DFT results

Task: estimate the r²SCAN result for sulvanite (Cu3VS4).
Answer: bulk modulus 47 GPa

Task: estimate the r²SCAN+rVV10 result for rhombohedral K4La3CeS8 in R-3m.
Answer: nearest neighbours (Ce–S) 2.88 Å, nearest neighbours (La–S) 2.90 Å and nearest neighbours (K–S) 3.22 Å

Task: estimate the HSE result for trigonal PbNpZrO6 in P-31c.
Answer: calculated least direct gap 2.96 eV

Q: What does r²SCAN give for monoclinic Ag3(PO4)2 in P2_1/c?
A: The shear modulus is 24.2 GPa, the Young's modulus is 65.7 GPa, the Poisson ratio is 0.36, the density is 4.99 g/cm³, the hydrostatic bulk modulus is 76.5 GPa and the universal anisotropy index is 0.56.

Q: What does r²SCAN+rVV10 give for rhombohedral Au2BiTe in R-3m?
A: The nearest neighbours (Au–Te) is 2.87 Å and the nearest neighbours (Au–Bi) is 2.93 Å.

Task: estimate the r²SCAN result for orthorhombic Pd5Cu3 in Cmmm.
Answer: mean Bader basin volume (Pd) 15.3 Å³ and mean Bader basin volume (Cu) 11.1 Å³

Task: estimate the r²SCAN result for monoclinic Fe3CoNi6 in P2_1/m.
Answer: resistivity times mean free path along worst axis 13.0 ×10⁻¹⁶ Ω m² and spin polarisation of current 91 %

Task: estimate the r²SCAN result for trigonal Mg3Au in P-3c1.
Answer: electrons per atom (filled shells, Au 5d) 9.8 and band centre from the Fermi level (filled shells, Au 5d) -5.28 eV

Q: What does r²SCAN give for triclinic CsHS2O7 in P-1?
A: The electron mass (at 15° from [1−11]) is 0.52 m_e, the electron mass (at 16° from [10−1]) is 0.62 m_e and the electron mass (at 15° from [111]) is 0.67 m_e.

Q: What does r²SCAN+rVV10 give for orthorhombic RbAuPaTe3 in Cmcm?
A: The net magnetic moment is 0.00 μB per atom.

Q: What does r²SCAN + spin-orbit coupling give for SrBi3CuS6 in Pmc21?
A: The valence spin splitting is 33 meV and the conduction spin splitting is 170 meV.

Task: estimate the r²SCAN result for monoclinic Rh8Ir2Pt in C2/m.
Answer: states at the Fermi level per eV per atom of its element (Rh 4d) 1.18, states at the Fermi level per eV per atom of its element (Ir 5d) 0.93 and states at the Fermi level per eV per atom of its element (Pt 5d) 0.80